Calculated properties

monoclinic Rb2NaLi3H6 in #5 by DFT (r2SCAN) (remark: doubtful: the cell and its end members may not have kept one structure) -> mixing energy relative to RbNa2H3 and RbLi2H3 in the Immm structure 11.07 meV per atom
monoclinic Rb2Na3LiH6 in #5 by PBEsol+D3(BJ) (remark: doubtful: it includes the strain energy of another functional's geometry) -> mixing energy relative to RbNa2H3 and RbLi2H3 in the Immm structure 10.56 meV per atom